First-principles data

tetragonal gamma-LiAlO2, (001) surface, 9.4-Å-thick slab; DFT (PBE); electron affinity (EA) 2.42 eV
NbS2, neutral missing S atom in a sheet, 36 atoms per supercell; DFT (PBE); vacuum work function 5.85 eV
spinel Zn2SnO4 [Fd-3m], neutral Zn-on-Sn antisite, 28-atom cell; r2SCAN meta-GGA; mean outward relaxation of the nearest neighbours around the defect 0.012 Å; max. displacement of host atoms 0.049 Å
Ru2Ni [P-3m1, No. 164], (11-20) surface, 5.3-Å-thick slab; DFT (PBEsol); DOS within ~0.2 eV of EF 1.435 states/eV per atom
In3Ga2Sb5 [C2, No. 5], (100) surface, 20.1-Å-thick slab; DFT (PBEsol); electron affinity (EA) 4.09 eV
AlTaO4 [C2/m, No. 12], (001) surface, 12.4-Å-thick slab; r2SCAN meta-GGA; valence band maximum below the vacuum level 7.16 eV
TlGaGe2Te2 [R3m, No. 160]; PET-MAD-S 1.6+D3(BJ) (machine-learned potential); cell volume per atom 29.6 A^3/atom
NiSi2P3, (010)-oriented slab, thickness: approx. 11 Å, indexing: ordered cell, substitution: Sb for outermost P; DFT (PBEsol); vacuum work function 4.54 eV
rutile HfO2, (001) surface, 9.6-Å-thick slab; DFT (PBE); electron affinity (EA) 2.08 eV [expt.: HfO2 (phase not stated): electron affinity = 2.5 eV]
K6Si2O7 [P21/c, No. 14]; PBE+D3 (remark: doubtful: it includes the strain energy of another functional's geometry); formation energy -2.26 eV per atom
Ge2Si [C2/c], (001) surface, 9.7 Å film, hydrogen-capped; HSE06@PBE; valence band maximum below the vacuum level 4.87 eV
HfSTe, neutral missing Te atom in a sheet, in-plane strain εxx = εyy = +2.4%, 36 atoms per cell; DFT (PBEsol); thickness between the outermost atoms 3.322 Å; mean outward relaxation of the nearest neighbours around the defect 0.343 Å; max. displacement of host atoms 0.356 Å